First-principles data

Mg₃Pt₇ (100) (C2/m) (film 13.9 angstroms in thickness) was studied in SevenNet-0 (machine-learned potential), where its specific surface energy equals 1.32 J/m2. BaRu₂Ge₂ (100) (Fddd) (film 9.5 angstroms in thickness) was studied in r2SCAN+SOC (remark: doubtful: it includes the strain energy of another functional's geometry), where its specific surface energy equals 1.38 J/m2. Within DFT-PBEsol, 9R Li (0001) (film 14.9 angstroms in thickness) is found to have a specific surface energy of 0.55 J/m2. InSn (110) (I4₁/amd) (film 3.4 angstroms in thickness) was studied in DFT-PBEsol, where its specific surface energy equals 0.59 J/m2. LaCu₃P₂ (100) (C2/m) (film 13.2 angstroms in thickness) was studied in MACE-MPA-0 (machine-learned potential), where its specific surface energy equals 1.29 J/m2. Cd₃Zn₂SeTe₄ (010) (Imm2) (film 6.6 angstroms in thickness) was studied in DFT-PBEsol, where its specific surface energy equals 0.33 J/m2. Within DFT-HSE06, the (100) surface of La3InSn3 (C2/m) (11.4 Å film) (remark: doubtful: it includes the strain energy of another functional's geometry) is found to have a specific surface energy of 0.72 J/m2. Within DFT-PBEsol, ScB₄ (100) (P4/mbm) (film 3.5 angstroms in thickness) is found to have a specific surface energy of 2.16 J/m2. The (11-20) surface of Mo2CoNi2Si4 (P-3m1) (7.5 Å film) was studied in DFT-PBEsol, where its specific surface energy equals 2.06 J/m2. Within DFT-PBEsol, SmCo₂B₂ (101) (I4/mmm) (film 6.6 angstroms in thickness) is found to have a specific surface energy of 2.47 J/m2. Within DFT-HSE06, Pb₂CdSeTe₂ (100) (Imm2) (film 8.7 angstroms in thickness) (remark: doubtful: it includes the strain energy of another functional's geometry) is found to have a specific surface energy of 0.22 J/m2. The (001) surface of Sr2Pd2In3 (C2/m) (20.9 Å film) was studied in DFT-r2SCAN, where its specific surface energy equals 0.86 J/m2. Within DFT-HSE06, Pt₇AlGe₂ (100) (I4/mmm) (film 4.0 angstroms in thickness) (remark: doubtful: it includes the strain energy of another functional's geometry) is found to have a specific surface energy of 1.73 J/m2. The (100) surface of MgCd2Hg2Se5 (I-4m2) (4.3 Å film) was studied in WC, where its specific surface energy equals 0.30 J/m2. AgCu₂ (110) (I4/mmm) (film 9.6 angstroms in thickness) was studied in DFT-r2SCAN, where its specific surface energy equals 1.30 J/m2. Within DFT-r2SCAN, TaW₅Mo₆ (001) (Immm) (film 20.1 angstroms in thickness) is found to have a specific surface energy of 3.29 J/m2.